{"compound": "substrate-free ZrO2 film 6 cation layers thick, cut parallel to the (-111) plane of the monoclinic P21/c crystal", "system": "bare, doped with 1 Al for Zr and 1 F for O per 44 Å² cell, dopants in the middle layers", "method": "r2SCAN+rVV10", "remark": "not checked against measurements", "incorporation energy per incorporated Al, from α-Al2O3 plus HF, with m-ZrO2 and H2O as by-products [eV per Al]": 0.466, "magnitude of the doping-induced change in the vacuum-level step [eV]": 0.04}